Computed values

- an adlayer of SiF on Mo(111), 1.2 nm² cell: RPBE//rev-vdW-DF2 mean formation energy per adsorbate (12.5 per nm², against HF(g), SiH4(g) and H2(g)) -1.81 eV
- adlayer of acac on Ni/Si-terminated NiSi(010) (axes b < a < c), 1.73 nm² cell, acac: acetylacetonate: rev-vdW-DF2 (remark: not checked against measurements) mean formation energy per adsorbate (0.6 per nm², against CH4(g), H2O(g) and H2(g)) 2.51 eV, mean formation energy per adsorbate (1.2 per nm², against CH4(g), H2O(g) and H2(g)) 2.53 eV, mean formation energy per adsorbate (1.7 per nm², against CH4(g), H2O(g) and H2(g)) 2.64 eV, mean formation energy per adsorbate (2.3 per nm², against CH4(g), H2O(g) and H2(g)) 2.75 eV, mean formation energy per adsorbate (2.9 per nm², against CH4(g), H2O(g) and H2(g)) 3.20 eV, mean formation energy per adsorbate (3.5 per nm², against CH4(g), H2O(g) and H2(g)) 3.57 eV